DFT results

[transition-state theory with Eckart tunneling on ωB97M-V//ωB97X-D3(BJ)] gas-phase reaction Ti(OH)2F2 + H2O → Ti(OH)3F + HF (remark: this method missed its lab check on rates): log10 of the reaction efficiency k/k_coll at 100 °C in the high-pressure limit = -10.2, log10 of the reaction efficiency k/k_coll at 200 °C in the high-pressure limit = -9.2, log10 of the reaction efficiency k/k_coll at 300 °C in the high-pressure limit = -8.5, log10 of the reaction efficiency k/k_coll at 400 °C in the high-pressure limit = -8.0
[transition-state theory with Eckart tunneling on ωB97M-V//ωB97X-D3(BJ)] gas-phase ligand exchange Mo((CH3)3CN)2Cl2 + Si2H6 → MoH((CH3)3CN)2Cl + SiH3SiH2Cl (remark: not checked against measurements): log10 of the reaction efficiency k/k_coll at 100 °C in the high-pressure limit = -17.3, log10 of the reaction efficiency k/k_coll at 200 °C in the high-pressure limit = -14.9, log10 of the reaction efficiency k/k_coll at 300 °C in the high-pressure limit = -13.4, log10 of the reaction efficiency k/k_coll at 400 °C in the high-pressure limit = -12.2